First-principles data

Calculations on TlIBr5 (space group P-1, No. 2) with r2SCAN+rVV10 yield a distance between the nearest thallium and bromine atoms of 2.51 Å and a distance between the nearest iodine and bromine atoms of 2.69 Å.

With r2SCAN, we obtain for InNb3(PO4)6 (space group R3, No. 146) a stiffness coefficient c11 of 126 GPa, a stiffness coefficient c12 of 24.1 GPa, a stiffness coefficient c13 of 42.8 GPa, a stiffness coefficient c33 of 66.4 GPa, a stiffness coefficient c44 of 48.6 GPa and a stiffness coefficient c14 of -11.5 GPa.

Calculations on LaY4Au5 (space group P4/mmm, No. 123) with r2SCAN yield a DOS at E_F with SOC of 0.52 per eV per atom.

Calculations on Na7O2BrCl2 (space group I4/mmm) with r2SCAN+SOC yield a VB spin splitting of 0.00 meV, a spin-splitting parameter α of the valence band of 0.00 eV Å, a conduction-band spin splitting of 0.00 meV and a SOC-induced spin-splitting parameter α (conduction band) of 0.00 eV Å.

With r2SCAN, we obtain for Sc6Rh2Zn (space group Immm, No. 71) a distance between the nearest scandium and rhodium atoms of 2.54 Å and a distance between the nearest scandium and zinc atoms of 2.88 Å.

With r2SCAN+SOC, we obtain for Pd7Pt (space group Fm-3m) a magnetization due to electron spin of 0.37 T.

With r2SCAN+rVV10, we obtain for ordered Sr0.5Ca0.5PbCl4 (space group P2/m, No. 10) a m_e* of 0.74 m_e.

Calculations on SrY(BO3)2 (space group R-3, No. 148) with r2SCAN yield a L* value of 20, a CIELAB a* of 17, a CIELAB b* of -6 and a colour coordinate C* (CIELAB) of 18.

With r2SCAN, we obtain for Fe3Pt (space group Cmcm, No. 63) an interband imaginary permittivity ε″ at 0.5 eV of 73, an interband imaginary permittivity ε″ at 0.75 eV of 51, an interband imaginary permittivity ε″ at 1 eV of 37, an interband imaginary permittivity ε″ at 1.25 eV of 29, an interband imaginary permittivity ε″ at 1.5 eV of 22 and an interband imaginary permittivity ε″ at 2 eV of 18.

Calculations on BiPdO3 (space group P21/m, No. 11) with r2SCAN yield a volume per atom of 13 Å3/atom.

With r2SCAN, we obtain for LiOsO4 (space group P2/c, No. 13) an average QTAIM atomic volume of Li of 3.2 Å3, an average QTAIM atomic volume of Os of 9.6 Å3 and an average QTAIM atomic volume of O of 13.1 Å3.

With r2SCAN, we obtain for Mn4As3 (space group C2/m, No. 12) an average QTAIM atomic volume of Mn of 12.4 Å3 and an average QTAIM atomic volume of As of 23.5 Å3.

With r2SCAN, we obtain for La8NiRh2C (space group P2/m, No. 10) a bare Drude plasma energy of 1.77 eV, a smallest principal value of unscreened ħω_p of 1.49 eV, a ħω of the lowest plasmon of 9.96 eV, a localised surface plasmon Q factor (−ε_1/ε_2) for 633 nm light of 0.08, a percentage of solar radiation absorbed by an opaque slab of 45 % and a fraction of daylight transmitted by a 10-nm-thick film of 30 %.

With r2SCAN, we obtain for LaPd8In2 (space group C2/m, No. 12) a L* value of 78, a CIELAB a* of 0.00, a CIELAB b* of 3 and a colour coordinate C* (CIELAB) of 3.

With r2SCAN+rVV10, we obtain for Nd3DyS6 (space group R-3, No. 148) an E_f of -2.4 eV/atom.

With r2SCAN, we obtain for RuRh2Ga3 (space group P4/mmm, No. 123) a stiffness coefficient c11 of 343 GPa, a stiffness coefficient c12 of 156 GPa, a stiffness coefficient c13 of 150 GPa, a stiffness coefficient c33 of 354 GPa, a stiffness coefficient c44 of 93.6 GPa and a stiffness coefficient c66 of 100 GPa.

With r2SCAN+rVV10, we obtain for W2MoTe4Se2 (space group P3m1, No. 156) a m_e* of 0.68 m_e.

With r2SCAN+SOC, we obtain for Na4BaBr6 (space group Cmcm, No. 63) a VB spin splitting of 0.00 meV, a spin-splitting parameter α of the valence band of 0.00 eV Å, a conduction-band spin splitting of 0.00 meV and a SOC-induced spin-splitting parameter α (conduction band) of 0.00 eV Å.

Calculations on MnV3(PO4)4 (space group Pm, No. 6) with r2SCAN+U shifted to the HSE06 gap yield a static refractive index n(0) of 2.30, a high-frequency dielectric constant of 5.28, a n(589 nm) of 1.74, a zero-frequency electronic birefringence Δn(0) of 0.359, a Δn(589 nm) of 0.614 and a direct absorption onset at α = 1 μm⁻¹ of 1.08 eV.

With r2SCAN, we obtain for LaSbO (space group I4/mmm) an ε′(633 nm) of -2.9 and an imaginary part of the dielectric constant at a wavelength of 633 nm of 1.8.

With r2SCAN, we obtain for Sc6Rh2O (space group P21/c, No. 14) an E_f of -1.2 eV/atom.

With r2SCAN+rVV10, we obtain for the Mössbauer hyperfine parameters of 237Np in K2Sc2NpS6 (space group C2/m, No. 12) a chemical isomer shift of neptunium with respect to NpAl2 of -5 mm/s.

With r2SCAN shifted to the HSE06 gap, we obtain for AgBe4SbO7 (space group P63mc, No. 186) a direct absorption onset at α = 1 μm⁻¹ of 5.29 eV, a calculated absorption onset relative to the band gap of 1.03 eV, a direct absorption onset at α = 10 μm⁻¹ of 6.00 eV, a linear absorption coefficient (direct transitions, 589 nm) of 0.00 per μm and a photovoltaic efficiency limit of a 0.5 μm film from direct optical transitions of 0.0 %.

Calculations on SrMg2AuZn (space group I4mm) with r2SCAN yield a volume per atom of 24 Å3/atom.

Calculations on C7H6ClNO5 (space group P-1, No. 2) with r2SCAN+rVV10 shifted to the HSE06 gap yield a direct absorption onset at α = 1 μm⁻¹ of 3.30 eV, a calculated absorption onset relative to the band gap of 0.11 eV, a direct absorption onset at α = 10 μm⁻¹ of 3.40 eV, a linear absorption coefficient (direct transitions, 589 nm) of 0.00 per μm and a photovoltaic efficiency limit of a 0.5 μm film from direct optical transitions of 1.8 %.

Calculations on V4Mo2Ru3 (space group P-3m1, No. 164) with r2SCAN yield a plasma frequency of 4.74 eV, a v_F,rms of 3.30 ×10⁵ m/s, a ρλ of 8.11 ×10⁻¹⁶ Ω m², a minimum plasma frequency of 4.39 eV, a highest plasma frequency ω_p in any direction of 5.37 eV and a resistivity × MFP along the best axis of 7.52 ×10⁻¹⁶ Ω m².

With r2SCAN, we obtain for Sc2FeZn3 (space group R-3m, No. 166) a d ln μ/d ln V of the magnetic moment μ of 0.57 and a bulk modulus B of 93.8 GPa.

With r2SCAN, we obtain for silver tetrathioarsenate (Ag3AsS4) (space group Pmn21, No. 31) an average QTAIM atomic volume of Ag of 21.9 Å3, an average QTAIM atomic volume of As of 14.8 Å3 and an average QTAIM atomic volume of S of 25.0 Å3.

With r2SCAN, we obtain for BeGeAsP (space group Cc, No. 9) a density-of-states mass of conduction electrons of 0.58 m_e, a conduction band effective density of states N_c at 300 K of 1.1e+19 cm^-3, an energy distance from the lowest conduction band to the next of 0.00 eV, a valence-band hole effective mass of 0.32 m_e, a valence band DOS mass of 0.58 m_e and a VB effective density of states at 300 K of 1.1e+19 cm^-3.

Calculations on BaRh2In2 (space group P4/nmm) with r2SCAN yield a bare Drude plasma energy of 2.97 eV, a smallest principal value of unscreened ħω_p of 2.12 eV, a ħω of the lowest plasmon of 10.51 eV, a localised surface plasmon Q factor (−ε_1/ε_2) for 633 nm light of 0.30, a percentage of solar radiation absorbed by an opaque slab of 39 % and a fraction of daylight transmitted by a 10-nm-thick film of 29 %.

With r2SCAN, we obtain for WRh2Ir (space group Cmcm) a L* value of 83, a CIELAB a* of 0.00, a CIELAB b* of -2 and a colour coordinate C* (CIELAB) of 2.

With r2SCAN, we obtain for Ti4MnCu3 (space group P4/mmm, No. 123) a stiffness coefficient c11 of 218 GPa, a stiffness coefficient c12 of 112 GPa, a stiffness coefficient c13 of 126 GPa, a stiffness coefficient c33 of 180 GPa, a stiffness coefficient c44 of 60.9 GPa and a stiffness coefficient c66 of 59.8 GPa.